| Formula | Symmetry | Method | Result |
|---|---|---|---|
| Fe5 O15 Sr6 | No. 1 | HSE06 | max. abs. magnetic moment per Fe atom (within atomic spheres) 3.92 Bohr magnetons; max. abs. magnetic moment per O atom (within atomic spheres) 0.33 Bohr magnetons |
| Fe1 Li3 Ni3 O8 | No. 2 | HSE06 | max. abs. magnetic moment per Fe atom (within atomic spheres) 4.02 Bohr magnetons; max. abs. magnetic moment per Ni atom (within atomic spheres) 0.93 Bohr magnetons; max. abs. magnetic moment per O atom (within atomic spheres) 0.21 Bohr magnetons |
| Br6 Cu2 Li3 | No. 166 | HSE06 | max. abs. magnetic moment per Cu atom (within atomic spheres) 0.27 Bohr magnetons; max. abs. magnetic moment per Br atom (within atomic spheres) 0.14 Bohr magnetons |
| F8 Na2 Ni3 | No. 12 | HSE06 | max. abs. magnetic moment per Ni atom (within atomic spheres) 1.76 Bohr magnetons |
| Cs2IrCl6 | Fm-3m | HSE06 | max. abs. magnetic moment per Ir atom (within atomic spheres) 0.62 Bohr magnetons |
| F4 Mo1 | No. 69 | HSE06 | max. abs. magnetic moment per Mo atom (within atomic spheres) 1.02 Bohr magnetons |
| Ag2 Au1 Cl8 Na1 | No. 10 | HSE06 | max. abs. magnetic moment per Ag atom (within atomic spheres) 0.41 Bohr magnetons; max. abs. magnetic moment per Cl atom (within atomic spheres) 0.27 Bohr magnetons |
| Fe1 Ni1 O9 P2 Zn1 | No. 62 | HSE06 | max. abs. magnetic moment per Fe atom (within atomic spheres) 3.87 Bohr magnetons; max. abs. magnetic moment per Ni atom (within atomic spheres) 1.30 Bohr magnetons; max. abs. magnetic moment per O atom (within atomic spheres) 0.12 Bohr magnetons |
| Cr1 F6 Li2 | No. 14 | HSE06 | max. abs. magnetic moment per Cr atom (within atomic spheres) 1.64 Bohr magnetons |
| Bi5 Fe1 O15 Ti3 | No. 8 | HSE06 | max. abs. magnetic moment per Fe atom (within atomic spheres) 3.92 Bohr magnetons; max. abs. magnetic moment per O atom (within atomic spheres) 0.11 Bohr magnetons |
| Au1 Ni1 O4 Rb2 | No. 8 | HSE06 | max. abs. magnetic moment per Ni atom (within atomic spheres) 0.82 Bohr magnetons |
| Mg1 Mo2 O5 | No. 63 | HSE06 | max. abs. magnetic moment per Mo atom (within atomic spheres) 0.98 Bohr magnetons |